Task: estimate the transition-state theory on r²SCAN+rVV10 with PBEsol's prefactor result for a lone Fe adatom on stepped Pd(111) at the B step (triangular microfacet) (remark: this method missed its lab check on barriers; the adatom is metastable, as it's lower once it enters or rearranges the surface; the slab's magnetism may be an artefact; the prefactor is assumed, and may be tenfold off).
Answer: k$_{ex}$,down per path (T = 25 °C) 1.5e+11 s⁻¹